Calculated properties

According to PBE0-D3(BJ), gaseous InMe3(NH3) has an In-C bond length (central atom to ligand) of 2.178 Å, an In-N bond length (central atom to ligand) of 2.433 Å, an IAO atomic charge at the In center of 0.93 e and a Bader partial charge on the In centre of 1.29 e.

According to ωB97X-D3(BJ), gaseous InMe2(O2CH) (name: (formato)dimethylindium) has a central atom–ligand distance d(In–C) of 2.122 Å, a central atom–ligand distance d(In–O) of 2.256 Å, a θ(C–In–C) of 142 degrees, an angle C-In-O of 106 degrees and a θ(O–In–O) of 59 degrees.

At the ωB97X-D3(BJ) level, gaseous InMe2(NiPr2)⁺ (doublet, cation of: (diisopropylamido)dimethylindium) shows a central atom–ligand distance d(In–C) of 2.105 Å, an In–N distance of 2.242 Å, a θ(C–In–C) of 151 degrees and an angle C-In-N of 104 degrees.

At the ωB97X-D3(BJ) level, gaseous InMeI2⁺ (doublet, cation of: diiodo(methyl)indium) shows an In–C distance of 2.099 Å, a central atom–ligand distance d(In–I) of 2.665 Å, a smallest C–In–I bond angle of 142 degrees, a widest C–In–I angle of 143 degrees and a θ(I–In–I) of 75 degrees.

At the ωB97X-D3(BJ) level, gaseous InMe(OMe)2⁻ (doublet, anion of: dimethoxo(methyl)indium) shows a central atom–ligand distance d(In–C) of 2.201 Å, a central atom–ligand distance d(In–O) of 2.089 Å, an angle C-In-O of 106 degrees and a θ(O–In–O) of 103 degrees.

At the ωB97X-D3(BJ) level, the gas-phase In(CH3)3 + SiH2Cl2 ligand-exchange product complex before dissociation into In(CH3)2Cl and SiH2ClCH3 (singlet state) shows a distance between the In and C atoms whose bond is broken in the reaction of 4.14 Å, a Mayer bond order of the In–C bond broken in the reaction of 0.00, a distance between the Si and Cl atoms whose bond is broken in the reaction of 3.57 Å, a Mayer bond order of the Si–Cl bond broken in the reaction of 0.03, a separation of the indium and chlorine atoms between which the reaction forms a bond of 2.39 Å and an In-Cl Mayer bond order (bond formed by the reaction) of 0.82.

According to ωB97X-D3(BJ), gaseous InMe(NEt2)⁻ (singlet, anion of: (diethylamido)(methyl)indium) has a central atom–ligand distance d(In–C) of 2.287 Å, an In–N distance of 2.162 Å and an angle C-In-N of 95 degrees.

At the PBE0-D3(BJ) level, gaseous [InMe2(NH2)]2 shows an In-C bond length (central atom to ligand) of 2.158 Å, an In-N bond length (central atom to ligand) of 2.230 Å, an IAO atomic charge at the In center of 0.99 e, a Bader partial charge on the In centre of 1.39 e and an interatomic distance between the two central atoms of 3.321 Å.

According to ωB97X-D3(BJ), gaseous InMe(OEt) (name: ethoxo(methyl)indium) has a central atom–ligand distance d(In–C) of 2.183 Å, an In–O distance of 2.009 Å and an angle C-In-O of 110 degrees.

At the ωB97X-D3(BJ) level, gaseous InMe(OtBu)⁺ (singlet, cation of: (tert-butoxo)(methyl)indium) shows a central atom–ligand distance d(In–C) of 2.074 Å, an In–O distance of 1.895 Å and an angle C-In-O of 174 degrees.

According to ωB97X-D3(BJ), gaseous InMe(hfac)⁺ (singlet, cation of: (hexafluoroacetylacetonato)(methyl)indium) has a central atom–ligand distance d(In–C) of 2.084 Å, a central atom–ligand distance d(In–O) of 2.050 Å, a smallest C–In–O bond angle of 136 degrees, a widest C–In–O angle of 137 degrees and a θ(O–In–O) of 88 degrees.

At the ωB97X-D3(BJ) level, gaseous In(CF3)2⁺ (singlet, cation of: bis(trifluoromethyl)indium) shows a central atom–ligand distance d(In–C) of 2.200 Å and a θ(C–In–C) of 180 degrees.

At the ωB97X-D3(BJ) level, gaseous InMe2(NHMe)⁺ (doublet, cation of: dimethyl(methylamido)indium) shows a central atom–ligand distance d(In–C) of 2.094 Å, an In–N distance of 2.324 Å, a θ(C–In–C) of 159 degrees and an angle C-In-N of 100 degrees.

At the ωB97X-D3(BJ) level, the gas-phase reaction In(CH3)3 + HCl → In(CH3)2Cl + CH4 shows a R_In–C (reacting bond in reactant 1) of 2.15 Å, a MBO(In–C) for the reacting bond in the first reactant of 1.03, an In Hirshfeld charge (first reactant) of 0.60 e, a length of the reacting H–Cl bond in the second reactant of 1.28 Å and a Mayer bond order (MBO) of the reactive H–Cl bond in the second reactant of 0.99.

According to PBE0-D3(BJ), gaseous InPh3 has an In-C bond length (central atom to ligand) of 2.144 Å, an IAO atomic charge at the In center of 0.88 e and a Bader partial charge on the In centre of 1.27 e.

According to ωB97X-D3(BJ), gaseous In(CH2SiMe3)Cl2⁺ (doublet, cation of: dichloro(trimethylsilylmethyl)indium) has a central atom–ligand distance d(In–C) of 2.333 Å, a central atom–ligand distance d(In–Cl) of 2.252 Å, a smallest C–In–Cl bond angle of 106 degrees, a widest C–In–Cl angle of 107 degrees and a θ(Cl–In–Cl) of 142 degrees.

At the ωB97X-D3(BJ) level, gaseous InMe(NCO) (name: (isocyanato)(methyl)indium) shows a central atom–ligand distance d(In–C) of 2.185 Å, an In–N distance of 2.079 Å and an angle C-In-N of 111 degrees.

According to PBE0-D3(BJ), gaseous In(C5Me5) has an In-C bond length (central atom to ligand) of 2.586 Å, an IAO atomic charge at the In center of 0.34 e and a Bader partial charge on the In centre of 0.50 e.

According to ωB97X-D3(BJ), the gas-phase formation of In(SiH3)(CH3)2 and SiH3CH3 from In(CH3)3 and Si2H6 by silylation has a R_In–C (reacting bond in reactant 1) of 2.15 Å, a MBO(In–C) for the reacting bond in the first reactant of 1.03, an In Hirshfeld charge (first reactant) of 0.60 e, an interatomic distance of the second reactant's Si–Si bond involved in the reaction of 2.33 Å, a Mayer bond order for the Si-Si bond of the second reactant that undergoes reaction of 0.95 and a partial atomic charge (Hirshfeld) on the reacting silicon of the second reactant of 0.2 e.

According to ωB97X-D3(BJ), gaseous InMe2Br⁻ (doublet, anion of: bromodimethylindium) has a central atom–ligand distance d(In–C) of 2.211 Å, an In–Br distance of 2.655 Å, an angle Br-In-C of 102 degrees and a θ(C–In–C) of 113 degrees.

According to ωB97X-D3(BJ), gaseous InMe2(NH2)⁻ (doublet, anion of: amidodimethylindium) has a central atom–ligand distance d(In–C) of 2.221 Å, an In–N distance of 2.147 Å, a θ(C–In–C) of 112 degrees and an angle C-In-N of 106 degrees.

According to ωB97X-D3(BJ), gaseous InMe2(NEt2)⁻ (doublet, anion of: (diethylamido)dimethylindium) has a central atom–ligand distance d(In–C) of 2.220 Å, an In–N distance of 2.156 Å, a θ(C–In–C) of 110 degrees, a smallest C–In–N bond angle of 103 degrees and a widest C–In–N angle of 108 degrees.

According to PBE0-D3(BJ), gaseous InCp has an In-C bond length (central atom to ligand) of 2.616 Å, an IAO atomic charge at the In center of 0.35 e and a Bader partial charge on the In centre of 0.53 e.

According to ωB97X-D3(BJ), gaseous InMe2(SMe)⁺ (doublet, cation of: (methanethiolato)dimethylindium) has a central atom–ligand distance d(In–C) of 2.093 Å, an In–S distance of 2.704 Å, a θ(C–In–C) of 160 degrees, a smallest C–In–S bond angle of 98 degrees and a widest C–In–S angle of 102 degrees.

At the ωB97X-D3(BJ) level, gaseous InEt2Cl (name: chlorodiethylindium) shows a central atom–ligand distance d(In–C) of 2.135 Å, an In–Cl distance of 2.366 Å, a θ(C–In–C) of 140 degrees and an angle C-In-Cl of 110 degrees.

At the ωB97X-D3(BJ) level, the transition state of the gas-phase ligand exchange In(CH3)3 + SiH3N(CH3)2 → In(N(CH3)2)(CH3)2 + SiH3CH3 (singlet path) shows a r(In–C) for the bond being broken of 2.44 Å, a MBO(In–C) for the breaking bond of 0.41, a r(Si–N) for the bond being broken of 1.91 Å, a MBO(Si–N) for the breaking bond of 0.69, an incipient In–N bond distance of 2.18 Å and a Mayer bond order of the developing indium–nitrogen bond of 0.42.

According to ωB97X-D3(BJ), gaseous In(tBu)3⁻ (doublet, anion of: tris(tert-butyl)indium) has a central atom–ligand distance d(In–C) of 2.265 Å and a θ(C–In–C) of 110 degrees.

According to ωB97X-D3(BJ), the transition state of the gas-phase ligand exchange In(CH3)3 + BCl3 → In(CH3)2Cl + BCl2CH3 (singlet path) has a r(In–C) for the bond being broken of 2.23 Å, a MBO(In–C) for the breaking bond of 0.78, a r(B–Cl) for the bond being broken of 1.81 Å, a MBO(B–Cl) for the breaking bond of 1.09, an incipient In–Cl bond distance of 2.73 Å and a Mayer bond order of the developing indium–chlorine bond of 0.22.

According to ωB97X-D3(BJ), gaseous In(iPr)2⁻ (singlet, anion of: diisopropylindium) has a central atom–ligand distance d(In–C) of 2.309 Å and a θ(C–In–C) of 93 degrees.

According to ωB97X-D3(BJ), gaseous InMe2(NSi2H6)⁻ (doublet, anion of: (disilylamido)dimethylindium) has a central atom–ligand distance d(In–C) of 2.213 Å, an In–N distance of 2.206 Å, a θ(C–In–C) of 113 degrees and an angle C-In-N of 102 degrees.

At the ωB97X-D3(BJ) level, gaseous InMe2F (name: fluorodimethylindium) shows a central atom–ligand distance d(In–C) of 2.123 Å, an In–F distance of 1.983 Å, a θ(C–In–C) of 143 degrees, a smallest C–In–F bond angle of 108 degrees and a widest C–In–F angle of 109 degrees.

At the ωB97X-D3(BJ) level, the gas-phase ligand exchange In(CH3)3 + SiH2I2 → In(CH3)2I + SiH2ICH3 shows a R_In–C (reacting bond in reactant 1) of 2.15 Å, a MBO(In–C) for the reacting bond in the first reactant of 1.03, an In Hirshfeld charge (first reactant) of 0.60 e, a length of the reacting Si–I bond in the second reactant of 2.41 Å, a Mayer bond order (MBO) of the reactive Si–I bond in the second reactant of 1.18 and a Hirshfeld partial charge on the Si atom of the second reactant of 0.24 e.